At the scalar-relativistic MP2 level, an isolated pair of neutral Pd and Ag atoms (lowest electronic state found, classical scattering by the repulsive part of the potential, by centre-of-mass energy) (remark: not checked against measurements; less sure, as one determinant describes the pair poorly) shows a σ_m at 100 eV of 5.11 Å².